DFT results

Formula & Case & Method & Remark & Energy change on moving the solute from a substitutional site in bulk NiAl to the segregation site [eV] \\
\hline
P substituting for Ni at the Σ3 (112)[1-10] symmetric tilt grain boundary in NiAl with the CsCl structure & substitutional at the most open Ni site, one solute per 0.80 nm² & r²SCAN & not checked against measurements & -0.11 \\